Simulation summary

Task: estimate the r2SCAN+rVV10 result for a rearranged model of free-OH-bearing amorphous SiO$_2$ with HF adsorbed at an areal density of 0.7 nm⁻² (1.45 nm² cell) (remark: a rebuilt layer, which a real surface needn't reach; one patch of a glass that a learned potential made).
Answer: ⟨q$_{Bader}$⟩ after modification, surface O coordinated by 1 added H -1.48 e